- Al<sub>9</sub>Mg<sub>2</sub>La (space group R-3m, #166), (0001) surface plane, top layer half a layer of Mg, then 3 Al: r2SCAN workfunction 3.7 eV
- TiAlLa<sub>3</sub>S<sub>7</sub> (space group P6<sub>3</sub>, #173), (10-10) surface plane, top layer S, then S and La: r2SCAN m<sub>loc</sub> of the uppermost Ti sites 1.20 μB